Calculated properties

DFT-PBEsol predicts that Ti4N3SO [Cm] ((001)-plane biaxial strain: +0.8%) has a calculated E_gap of 0.0 eV.
DFT-HSE06 predicts that BaGe3S4 [Cmmm] has a calculated E_gap of 0.8 eV.
MGGAC gives Al4CO4 [Cmc21] (+6.75% shear strain between [010] and [100]) a calculated E_gap of 4.6 eV.
DD-RSH-CAM predicts that carbon disulfide (CS2) [P42/mnm] has a calculated E_gap of 5.2 eV.